When carbon at an interstitial site in ordered Ni$_2$Ge$_{0.5}$Si$_{0.5}$ in Pmn2$_1$, #31 is calculated with revTPSS, the change of the cell's net moment with one C atom added is 0.00 μB.